First-principles data

Within r2SCAN, the (010) surface plane of orthorhombic Sc3GeSe2 (Immm) is found to have a work function of 3.32 eV.
Within r2SCAN, the (105) surface plane of orthorhombic Ti3CN2 (Immm) is found to have a work function of 2.91 eV.
Within r2SCAN, the (01-18) surface plane of rhombohedral Sr2LaN2 (R-3m) is found to have a work function of 2.24 eV.
Within r2SCAN, the (100) surface plane of tetragonal Nb2FeB2 (P4/mbm) is found to have a work function of 4.33 eV.
Within r2SCAN, the (170) surface plane of orthorhombic Hf2CuSi4 (Cmcm) is found to have a work function of 4.41 eV.
The (110) surface plane of orthorhombic Y11Ag4In9 (Cmmm) was studied in r2SCAN, where its work function equals 3.28 eV.
Within r2SCAN, the (311) surface plane of cubic Pd6Ag2P (Fm-3m) is found to have a work function of 4.67 eV.
Within r2SCAN, the (010) surface plane of orthorhombic TiW2Re (Immm) is found to have a work function of 4.66 eV.
Within r2SCAN, the (100) surface plane of tetragonal YMg2Pd5 (I4/mmm) is found to have a work function of 3.89 eV.
Within r2SCAN, the (110) surface plane of cubic Ti2WIn (Fm-3m) is found to have a work function of 4.58 eV.
The (131) surface plane of monoclinic Pb6Te5 (C2/m) was studied in r²SCAN+rVV10, where its work function equals 3.85 eV.
The (110) surface plane of orthorhombic YCrB4 (Pbam) was studied in r2SCAN, where its work function equals 3.71 eV.
Within r2SCAN, the (31-2) surface plane of monoclinic Sc3ZrN3 (C2/m) is found to have a work function of 2.76 eV.
Within r2SCAN, the (101) surface plane of tetragonal SrMgZnSn2 (P4/nmm) is found to have a work function of 3.05 eV.
Within r2SCAN, the (010) surface plane of orthorhombic CaPtZn2 (Cmcm) is found to have a work function of 2.78 eV.
The (10-10) surface of ZnTi3N2 (P63/mmc) was studied in r2SCAN, where its work function equals 3.34 eV.
The (01-12) surface plane of rhombohedral In2Zr5N3 (R-3m) was studied in r2SCAN, where its work function equals 3.48 eV.
The (010) surface of Th5GeSe4 (Immm) was studied in r2SCAN, where its work function equals 2.86 eV.
Within r²SCAN+rVV10, the (101) surface plane of monoclinic Bi5Se5S2 (C2/m) is found to have a work function of 4.35 eV.
The (01-18) surface of 9R Li (R-3m) was studied in r2SCAN, where its work function equals 3.04 eV. Experiment gives Li (bcc, Im-3m) a work function of 2.93 eV (298 K).
The (10-10) surface plane of NiAs-type vanadium phosphide was studied in r2SCAN, where its work function equals 5.01 eV.
Within r²SCAN+rVV10, the (11-22) surface of SrGe2 (P-3m1) is found to have a work function of 3.17 eV.
Within PBEsol, the (001) surface plane of orthorhombic Ti2Pd2Au (Cmcm) is found to have a work function of 4.49 eV.
Within r²SCAN+rVV10, the (010) surface plane of triclinic AuSe4S2Br2 (P-1) is found to have a work function of 6.06 eV.